DFT results

DFT (r2SCAN) run on ScIrPdGa (space group F-43m) finished: enthalpy of formation = -0.85 eV atom⁻¹